Simulation summary

With ωB97M-V//r²SCAN+rVV10, we obtain for the reaction Hf(NMe2)4 → HfC8H24N4(H)* (in which the surface's O-H bond parts, with what it took from the surface in brackets; Hf(NMe2)4 = tetrakis(dimethylamido)hafnium) at a full inhibitor layer of butanoic acid (bound by nPrCOOH + OH* → C4H7O2* + H2O; 5.0 per nm²) on non-crystalline HfO2 with 6.7 surface OH groups per square nanometer (in-plane cell area 1.19 nm²) (remark: not checked against measurements; a higher saddle may lie on the way; a surface atom is drawn up, over an unknown barrier; an unconfirmed saddle; one patch of a glass that a learned potential made) an energy of the transition state with respect to the separated reactants of 2.48 eV and an activation energy from the adsorbed state of 3.29 eV. Calculations on the reaction Cu(dmap)2 → C10H23CuN2O2* + H* (by C-H scission, with the H going to the surface's N; Cu(dmap)2 = bis(1-dimethylamino-2-propoxo)copper) on clean (100)-oriented TiN surface (1.78 nm² periodic slab, gas held at 10 Pa) with transition-state theory on r²SCAN+rVV10 (remark: this method missed its lab check on sticking probabilities; the adsorbed molecule has a nearly broken bond; with estimated vibrations) yield a log10(ν / s⁻¹) of the reaction out of the adsorbed state at 250 °C of 13.0 and a log10[k(250 °C)/s⁻¹] for the adsorbed precursor state reacting of 0.2.